Computed values

* Pt2GeP2Se (No. 7), temperature: 300: Boltzmann equation in PET-MAD, on a structure that the potential relaxed and DFT didn't relative weight of the Wigner coherence term in κ_lat at room temperature (BTE with an ML interatomic potential) 0.26 %, 4-phonon scattering normalised by total scattering for heat-transporting modes at room temperature (phonon Boltzmann equation, MLFF) 2.9 %, MLIP-BTE mean free path Λ_50 at 50% thermal conductivity accumulation at room temperature 171.1 nm, κ_lat (a axis, 300 K, MLIP-BTE) 23.90 W/mK, phononic thermal conductivity κ_ph parallel to the crystallographic b axis at room temperature from the BTE with a machine learning potential (MLP) 24.11 W/mK, κ_L along c at room temperature (MLIP-BTE) 26.52 W/mK
* Zn2SnGeP4 (I-4): DFT-HSE06 calculated bandgap energy 1.88 eV